First-principles data

[r2SCAN] (001) tetragonal LaRhAl6 surface in P4/mmm, terminated by a half-occupied layer of La over Al: vacuum work function = 3.26 eV
[r²SCAN with HSE06 band edges] kesterite-type Ag2ZnGeS4, point defect V_Ge, at the allowed chemical potentials that minimize its formation energy (remark: further charges may be stable): formation energy in the +2 charge state with the Fermi level at the valence band maximum = 0.92 eV, formation energy in the +1 charge state with the Fermi level at the valence band maximum = 1.63 eV, formation energy in the 0 charge state with the Fermi level at the valence band maximum = 2.46 eV, formation energy in the -1 charge state with the Fermi level at the valence band maximum = 3.92 eV, formation energy in the -2 charge state with the Fermi level at the valence band maximum = 5.43 eV, formation energy in the -3 charge state with the Fermi level at the valence band maximum = 7.70 eV
[r²SCAN+rVV10 with HSE06 band edges] stannite Ag2CdGeSe4 in I-42m, F on Se's site (remark: further charges may be stable): (+1/-1) defect level above the top of the valence band = 0.81 eV, (+1/-1) defect level below the bottom of the conduction band = 0.06 eV
[HSE06] BaCu2SnSeS3 in P1, (010) surface, ending in half a plane of Ba over Se, from the bulk band edges: ionization potential (IP) = 4.12 eV
[HSE06] triclinic CaGe2O5 in P-1, point defect H_i: (+1/-1) defect level above the top of the valence band = 4.23 eV, (+1/-1) defect level below the bottom of the conduction band = 0.39 eV
[r2SCAN] (101) tetragonal Zn2OS surface in I-42d, terminated by a half-occupied layer of Zn over S: direction-averaged surface stress (tensile positive) = 2.0 N/m
[r2SCAN] (100) orthorhombic Fe3B surface, terminated by Fe over B: vacuum work function = 4.02 eV
[r2SCAN] CrFeCoGe in Imm2, (010) surface, ending in CrFeCoGe over CrFeCoGe: outward shift δz of outer Cr atoms with respect to mid-slab = 0.05 angstrom, outward shift δz of outer Fe atoms with respect to mid-slab = 0.05 angstrom, outward shift δz of outer Co atoms with respect to mid-slab = -0.06 angstrom, outward shift δz of outer Ge atoms with respect to mid-slab = 0.04 angstrom
[r2SCAN] RhGa3 in P42/mnm, (111) surface, ending in half a plane of Ga over Ga: vacuum work function = 4.53 eV
[HSE06] monoclinic ZrO2 in P21/c, Ga on Zr's site next to Hf on Zr's site: net spin moment at charge 0 = 1 μB, net spin moment at charge -1 = 0 μB
[r²SCAN with HSE06 band edges] orthorhombic Cu3NbSe2S2 in Cmm2, point defect Ti_Nb, at the allowed chemical potentials that minimize its formation energy: formation energy in the 0 charge state with the Fermi level at the valence band maximum = 0.65 eV, formation energy in the -1 charge state with the Fermi level at the valence band maximum = 0.88 eV
[r2SCAN] (10-10) hexagonal Ni6Si2B surface in P-62m, terminated by Ni over Si: direction-averaged surface stress (tensile positive) = 3.0 N/m